First-principles data

## bare Ru(0001), Cl atom (bonded to 3 Ru of the surface) of reacted SiMe2Cl2 (split into C2H6ClSi (on Ru) and Cl (on Ru)), coverage 0.99 per nm²
r2SCAN ΔSCF on r2SCAN+rVV10 geometries results
remark: not checked against measurements; other products may be lower
core-level Cl 2p3/2 binding-energy shift (relative to Cl bonded to Si in gaseous SiMe2Cl2, after adding the adsorbate-free surface's work function): -1.88 eV
initial-state part of the Cl 2p3/2 shift (relative to Cl bonded to Si in gaseous SiMe2Cl2, after adding the adsorbate-free surface's work function): 1.50 eV
final-state (screening) part of the Cl 2p3/2 shift (relative to Cl bonded to Si in gaseous SiMe2Cl2, after adding the adsorbate-free surface's work function): -3.38 eV